Computed values

At the DFT-r2SCAN level, NbReSi(10-10) surface [P-62m] (17.7 Å thick film) shows a work function φ of 4.49 eV.